DFT results

Calculations on the 60° perfect dislocation in InP (space group F-43m) (Burgers vector 1/2⟨110⟩, line along ⟨110⟩, glide plane (111), core structure: glide set, with a 5/7 ring and a single period, dipole array with cores 20 Å apart) with DFT (r2SCAN) (remark: not checked against measurements) yield a shortest In-P bond (at the P core) of 2.49 Å, a longest In-P bond (at the P core) of 2.72 Å and a P-P bond length (at the P core) of 2.21 Å.